DFT results

Formula, Symmetry, Case, Functional, Remark, Result
orthorhombic Ca-Pd-Sn compound CaPdSn2, Cmcm, "after r2SCAN structural relaxation, unit cell with a < c < b", r2SCAN + Boltzmann transport with a constant mean free path, "this method missed its lab check; the bands' parts of the mean Hall coefficient nearly cancel, so unequal scattering could change even its sign", apparent carrier density from the size of the mean Hall coefficient at 295 K 3.91 ×10²² cm⁻³; Hall mobility at 295 K per nm of mean free path 0.891 cm²/(V s)
clean Mo(110), -, "surface Mo atom (bonded to 10 Mo, and to O and Cl of the adsorbate; 0.2 Å above the adsorbate-free surface's top heavy atom) beside intact adsorbed MoO2Cl2, coverage = 0.89/nm2", PBEsol ΔSCF on r2SCAN+rVV10 geometries, "its lab check passed, but had no case like this; partly dissociated, with a bond stretched by over 18%; at best metastable, as a reacted form is lower", "core-level Mo 3d5/2 binding energy (from the Fermi level, calibrated to one measured line) 228.07 eV; core-level Mo 3d5/2 binding-energy shift (relative to the substrate's own line) 0.18 eV"
the reaction SiH2Cl* → SiH2* + Cl* on Si-terminated NiSi2(111), -, -, RPBE//rev-vdW-DF2, -, activation barrier from the adsorbed reactant 0.77 eV
(0001)-oriented LaF3 surface, -, "ligand transfer F* + SiCl4 → Cl* + SiFCl3, which hands Cl to a top La atom (originally bonded to 9 F; already with 1 Cl in place of as many F), 1.33 nm^2 surface supercell", r2SCAN+rVV10, not checked against measurements, adsorption energy before reaction (negative if bound) -0.65 eV
gaseous Ta(O)Me, -, name: methyloxotantalum, binary-encounter-Bethe (BEB) theory on Hartree-Fock orbitals with an ωB97M-V threshold, not checked against measurements; Hartree-Fock's electronic state may differ from DFT's; spin-contaminated, total electron-impact ionization cross section at 50 eV 9.27 Å²; total electron-impact ionization cross section at 70 eV 9.63 Å²; total electron-impact ionization cross section at 100 eV 9.30 Å²; total electron-impact ionization cross section at 200 eV 7.37 Å²; total electron-impact ionization cross section at 500 eV 4.35 Å²; total electron-impact ionization cross section at 1000 eV 2.65 Å²
"dehydrated amorphous SiO2 with strained, exposed Si sites and 1.4 free OH/nm²", -, "surface O atom (bonded to Si, and to Hf of the adsorbate; 0.2 Å below the adsorbate-free surface's top heavy atom; one of 2 alike) beside reacted HfF4 (split into F2Hf (on O) and 2 × F (on Si)), coverage = 0.69/nm2", PBEsol ΔSCF on r2SCAN+rVV10 geometries, "its lab check passed, but had no case like this; one small patch, and a learned potential made the glass; the surface is metastable, as it has a lower form; other products may be lower", "core-level O 1s binding energy (from the vacuum level of the adsorbate-free surface, calibrated to one measured line) 537.23 eV; core-level O 1s binding-energy shift (relative to the substrate's own line) -0.95 eV"
tetragonal tantalum nitride Ta4N5, I4/m, Cu dopant on a Ta site, DFT (r2SCAN), -, Bader charge of Cu 0.73 e; magnetic moment of Cu 0.0 μB; relaxation volume 1.0 Å³; shortest Cu-N distance 1.92 Å
half-Heusler MgPdSb, -, r2SCAN lattice parameters and atomic positions, r2SCAN+SOC, -, product ρλ of resistivity and mean free path (constant mean free path) 11.8 ×10⁻¹⁶ Ω m²
bare AlN (10-10) substrate, -, "C atom (in C5H7O2; bonded to H and 2 C) of reacted acetylacetone (enol) (split into C5H7O2 (on Al and N) and H (on N)), coverage = 1.08/nm2", r2SCAN on r2SCAN+rVV10 geometries, other products may be lower, "Bader charge of C (ground state) 0.09 e; Bader charge of C (with the core hole, counting its charge) -1.22 e; adsorbate's gain of Bader electrons with the core hole (which overstates the charge transfer) 0.20"
the gas-phase dissociative electron attachment e⁻ + SiH2(NHtBu)2 → SiH2(NHtBu) + NHtBu⁻, -, -, PBE0-D3(BJ)//ωB97X-D3(BJ), not checked against measurements, thermochemical threshold energy at 0 K 3.47 eV
neutral Be atom interacting with a neutral Te atom in vacuum, -, "lowest-energy state found, with respect to the isolated atoms", scalar-relativistic ωB97M-V, not checked against measurements, interaction energy (0.125 Å apart) 9499.3 eV; interaction energy (0.15 Å apart) 6936.7 eV; interaction energy (0.2 Å apart) 4099.5 eV; interaction energy (0.25 Å apart) 2589.7 eV; interaction energy (0.3 Å apart) 1710.0 eV; interaction energy (0.35 Å apart) 1181.0 eV
gas-phase dissociation SiF4(NH3)⁺ (in loosely held pieces) → SiF4⁺ + NH3, -, -, ωB97M-V//ωB97X-D3(BJ), "not checked against measurements; unsure, as CCSD(T) disagrees", dissociation energy at 0 K 5.34 eV
CH2CO* dissociation to CHCO* + H* at the (10-15) surface of ruthenium, -, -, harmonic transition-state theory on r2SCAN+rVV10//rev-vdW-DF2, the same calculation in rev-vdW-DF2 missed its lab check on barriers, "log10 of the forward rate constant in s⁻¹ (200 °C) 9.8; log10 of the forward rate constant in s⁻¹ (300 °C) 10.4; log10 of the forward rate constant in s⁻¹ (400 °C) 10.8; log10 of the backward rate constant in s⁻¹ (300 °C, per site at unit coverages) 5.1; log10 of the reaction probability per collision from the gas (300 °C) 0.0"
clean Cu(111), -, "ordered monolayer of the sulfonic acid C6H6O3S (R-SO3H → RSO3* + ½ H2, R = phenyl), packing density 3.64 molecules/nm², 1 per supercell", BEEF-vdW on rev-vdW-DF2 geometries, not checked against measurements, "reaction energy per molecule (from the uncoated surface and the gas, negative if favourable) -0.81 eV; work function of the uncoated surface 4.98 eV"
gas-phase reaction MgCp2(NH3) → MgCp2 + NH3, -, -, a collision-limit estimate on CCSD(T)//PBE0-D3(BJ), not checked against measurements; at the collision or kT/h limit, log10 of an upper bound on the high-pressure rate constant in s⁻¹ (400 °C) 13.1
hydrogenated a-SiCN containing 39 atom % H (Si36N22C28H54 supercell), -, "reaction Si-H + HBr → Si-Br + H2 of one molecule with one Si-H bond, at one 1.49 Å bond picked for a low product, with the attacked Si bonded to 1 H and 3 N, and the leaving H to 1 Si, with the molecule beside it, before it reacts", r2SCAN+rVV10, the glass is a bond-switching model, distance from the attacked Si to the leaving H 1.51 Å; distance from the attacked Si to the molecule's Br 3.97 Å; distance from the molecule's Br to the transferred H 1.50 Å; distance from the leaving H to the transferred H 1.17 Å
bare RuAl(110), -, "intact adsorbed acetylacetone (enol), coverage 1.00 per nm²", r2SCAN on r2SCAN+rVV10 geometries, -, work function with the adsorbate 3.85 eV
amorphous SiO2 with one OH group to six Si (modelled as Si36O75H6), -, "one Ne atom, at one cell's bottleneck, in a ring of 12 Si and 12 O atoms, centred 2.45 Å from the nearest atom of the undisturbed glass, closest contact Ne to O 2.58 Å", r2SCAN+rVV10, the glass is a bond-switching model, length of the hop over the barrier 3.4 Å; largest net move of an atom of the glass in the hop over the barrier 0.1 Å; barrier of that single hop from its shallower side (at coarser settings) 0.09 eV; barrier of that single hop from its deeper side (at coarser settings) 0.17 eV
first transition state in the aqueous cleavage of the Si-O bond of SiH3-OH by HF with H3O⁺, -, "3 further explicit waters, etchant at 1 mol/L, its parts already together, associative path; at this point: Si-F forms and 3 H transfers", ωB97M-V/SMD//B3LYP-D4, -, Si-O Wiberg bond order (bond to the leaving group) 0.56; intrinsic atomic orbital charge on the central Si 1.02 e; intrinsic atomic orbital charge on the leaving O -0.83 e; Si-F Wiberg bond order (forming bond) 0.21
HfZrO4, Cmmm, "Zn on Hf's site, with the pure elements as reservoirs", r2SCAN with HSE06 band edges, not checked against measurements, formation energy with Fermi level in mid gap 7.26 eV; most stable charge with Fermi level in mid gap -2 e
polar Pca2₁ ZrO2 containing Ga on 6.25% of cation sites together with compensating O-site vacancies on 1.56% of O sites, -, "zero stress, single Zr30Ga2O63 SQS, single domain, axis 1 ∥ long axis, axis 3 ∥ P (fluorite reference)", r2SCAN+rVV10, not checked against measurements, elastic constant C44 70 GPa; elastic constant C55 60 GPa; elastic constant C66 98 GPa
"free-standing ZrO2 slab (parent phase: polar orthorhombic Pca21, orientation: (011), cation layers: 8)", -, "polarization along c, 1 F⁻ adsorbed on the positive surface and 1 O replaced by F on the negative surface per 38 Å² cell", HSE06 on r2SCAN+rVV10 geometries, "not checked against measurements; rough, as the bare film leaves this phase", "energy change from the bare film (per pair of charges put on the faces, taking up HF and giving off H2O, negative if favorable) -1.645 eV"
N adatom overlayer on Al/Ni-terminated NiAl(110), -, cell cross-section 0.94 nm^2, rev-vdW-DF2, the surface itself rearranges, work function (6.4 per nm²) 4.87 eV; mean Bader charge per adsorbate (6.4 per nm²) -1.85 e; work function (10.7 per nm²) 4.84 eV; mean Bader charge per adsorbate (10.7 per nm²) -1.84 e
amorphous oxide with a metal composition of In:Ga:Zn = 5:1:3, -, "O atom (bonded to 3 In and 1 Zn; 2.80 Å from the defect) at interstitial H (charge +1; as a hydroxyl; nearest metals In at 2.5 Å, In at 2.6 Å, In at 2.7 Å, In at 2.7 Å and In at 3.0 Å)", DFT (r2SCAN), "not checked against measurements; a learned potential made the glass; without the cell's charged background, about 0.2 eV higher per unit of positive charge; with the core hole its sign may differ", initial-state O 1s binding-energy shift (relative to its element's mean in the defect-free film) -0.41 eV; initial-state O 1s binding-energy shift (relative to the same atom without the defect) -0.01 eV